Li6YSb3 [Immm] by r2SCAN -> magnetic moment per atom 0.00 μ_B/atom
tetragonal FeBrF2 [P4/nmm] by r2SCAN -> μ_0M (r2SCAN) 0.00 T